Formula	Space group	System	Theory	non-dissociative H2 adsorption energy E_ads with the chosen functional [eV]
calcium scandium oxide (CaSc2O4)	Pnma	(001) surface plane	r²SCAN	-0.16